tetragonal Sr₂FeO₃F (P4/nmm, tetragonal), (001) surface plane, F-terminated, with Sr beneath by r2SCAN+U => magnetic moment within the atomic spheres of the uppermost Fe atoms 3.80 Bohr magnetons